Computed values

layered hexagonal (held flat) GaN with Be on 12.5% of the cation sites and Ti on 12.5% of the cation sites, stress-free, one quasi-random Ga36Be6Ti6N48 cell; r2SCAN (remark: not checked against measurements); lattice constant a 3.263 Å; lattice constant c 4.713 Å
protolytic elimination of HI from SiH$_{2}$I$_{2}$ + PH$_{3}$ to form PH$_{2}$SiH$_{2}$I in the gas phase; PBE0-D3(BJ)//ωB97X-D3(BJ) (remark: the same calculation in ωB97M-V missed its lab check on activation energies); activation enthalpy at 298 K (from separated reactants, singlet path) 81.5 kJ/mol
reaction Si3H8* → SiH3SiH2* + SiH3* on Co/Si-terminated CoSi(100) precovered with 1.9 (EtCp) per nm², 1.56 nm² of surface per periodic cell; r2SCAN+rVV10//rev-vdW-DF2 (remark: the same calculation in rev-vdW-DF2 missed its lab check on clean surfaces' barriers; the slab's lower magnetic state isn't used; the clean surface's cell may differ in width); energy of the transition state less that on the clean surface, both relative to the gas 0.65 eV
amorphous Ga2O3, O atom (of a hydroxyl; neighbours Ga at 1.91 Å (which has 5 O), Ga at 1.98 Å (6 O); H at 0.968 Å; 0.97 Å from the defect) at interstitial H (charge -1; as a hydroxyl; nearest metals Ga at 2.4 Å, Ga at 2.6 Å, Ga at 2.8 Å, Ga at 2.8 Å and Ga at 2.9 Å); r2SCAN ΔSCF (remark: a learned potential made the glass; metals trap two of the electrons; without the cell's charged background, about 0.2 eV higher per unit of positive charge); core-level O 1s binding-energy shift (relative to its element's mean in the defect-free film) 1.25 eV